DFT results

According to r²SCAN, CuTaO$_3$ (10$\bar{1}$4) (space group R$\bar{3}$c, rhombohedral) has a surface energy σ of 0.9 J/m².

According to r²SCAN, Ba$_2$CuScO$_4$ (space group P4/mmm, tetragonal) has a density ρ of 5.47 g/cc, an energy above the convex hull of competing phases of -40 meV/atom and an E$_{coh}$ per atom of 5.70 eV per atom.

According to r²SCAN, Mg$_4$Te$_3$S (space group Pmm2, orthorhombic) has a net magnetization of 0.0 μB/atom.

At the r²SCAN level, GdInO3 (space group P63cm) shows a density ρ of 7.38 g/cc, an energy above the convex hull of competing phases of -5 meV/atom and an E$_{coh}$ per atom of 5.78 eV per atom.

At the r2SCAN+rVV10 level, Mn5Co3 (space group Im-3m) shows a modulus of rigidity of 106 GPa and a Young's modulus of elasticity of 259 GPa.

According to revTPSS, Y$_5$Pb$_3$ (space group P6$_3$/mcm, hexagonal) has a mean atomic volume of 29 Å³/atom.

At the r²SCAN level, the (001) surface of Zr3Pd15Si2 (space group P4/mmm) shows a surface energy σ of 0.7 J/m².

According to RPBE, the (100) surface of Y5Ge4 (space group Cmce) has a RPBE-calculated hydrogen adsorption energy ΔE_H* of -0.57 eV.

According to r2SCAN+rVV10, SbB$_3$O$_6$ (111) (space group C2, monoclinic) has a surface energy σ of 0.8 J/m².

At the r2SCAN+rVV10 level, K$_3$Bi$_2$I$_6$Br$_3$ (10$\bar{1}$1) (space group P$\bar{3}$m1, trigonal) (remark: perhaps lowered by a distortion) shows a surface energy σ of 0.2 J/m².

At the r²SCAN level, HfTiTc (space group Imma) shows an incompressibility of 171 GPa.

At the r²SCAN level, U$_2$Os$_3$Al (space group R$\bar{3}$m, rhombohedral) (remark: the magnetic order is undecided) shows a net magnetization of 0.0 μB/atom.